First-principles data

## Cs2Se5 (space group C2/m)
r2SCAN+rVV10 results
formation energy: -0.74 eV/atom

## Co5RhPt2 (space group I4mm)
DFT (r2SCAN) results
formation energy: -0.07 eV/atom

## Ba2GeS4 (space group #40)
r2SCAN+rVV10 results
formation energy: -1.69 eV/atom

## C11H9ClO4 (space group P21)
r2SCAN+rVV10 results
formation energy: -0.28 eV/atom

## WCrAl (space group #156)
DFT (r2SCAN) results
formation energy: -0.02 eV/atom

## CoPt2Cu (space group #123)
DFT (r2SCAN) results
formation energy: -0.17 eV/atom

## NaAc3Mn2O9 (space group #164)
r2SCAN+U results
formation energy: -2.94 eV/atom

## Sc4ON3 (space group Pm-3m)
DFT (r2SCAN) results
formation energy: -2.50 eV/atom